DFT-r2SCAN predicts that the point defect Au_Cu (q = 0) (13-fold site) in tetragonal Au4Cu3 (I4/mmm) (35-atom cell) has a density of states within about 0.4 eV of the Fermi energy of 0.280 states/eV per atom.
rVV10 predicts that the point defect Va_Se (q = 0) in trigonal TaPtSe2Te2 (P-3m1) (24-atom cell) has a density of states within about 0.4 eV of the Fermi energy of 0.526 states/eV per atom.
DFT-HSE06 gives monoclinic Sr4Se3 (C2/m) a density of states within about 0.4 eV of the Fermi energy of 0.173 states/eV per atom.
r²SCAN+rVV10 predicts that the point defect Fe_Pt (q = 0) (next to 6 Fe, 2 Ni and 4 Pt) in orthorhombic Fe5Pt6Ni (Cmmm) (36-atom cell) has a density of states within about 0.4 eV of the Fermi energy of 0.604 states/eV per atom, an electron spin polarization in an energy window around E_F of -55.93 %, a total magnetization of the cell of 60.88 μB and a maximum local spin moment of 3.430 μB.
DFT-HSE06 predicts that the point defect Si_Al in D0c Pt3Al (1 in 8) has a density of states within about 0.4 eV of the Fermi energy of 0.382 states/eV per atom.
DFT-r2SCAN predicts that the point defect Si_As (next to 1 Ga and 3 In) in rhombohedral In2Ga2BAs5 (R3m) (5% Si) has a density of states within about 0.4 eV of the Fermi energy of 0.096 states/eV per atom.
EV93 predicts that the point defect Sb_Sn in tetragonal Rh4Zn2SnSi (P4/mmm) (1 in 4) has a density of states within about 0.4 eV of the Fermi energy of 0.325 states/eV per atom.
AM05 predicts that the point defect Mn_Cr in tetragonal Fe2CrCSn (P4/mmm) (25% Mn) has a density of states within about 0.4 eV of the Fermi energy of 0.969 states/eV per atom, an electron spin polarization in an energy window around E_F of -24.47 %, a total magnetization of the cell of 11.74 μB and a maximum local spin moment of 1.672 μB.